Computed values

Task: estimate the PBEsol result for Zr2GaN (R3m).
Answer: DOS near EF (about ±0.2 eV) 0.403 states/eV per atom, average vF 4.264 10⁵ m/s, Voigt–Reuss–Hill shear modulus 94.80 GPa, Hill-averaged Young's modulus 236.0 GPa, second-order elastic constant C11 281.5 GPa and second-order elastic constant C12 85.37 GPa

Q: What does HSE06 give for the (100) surface of Ti5Te (Cmmm) (6.0 Å film)?
A: The DOS near EF (about ±0.2 eV) is 0.855 states/eV per atom.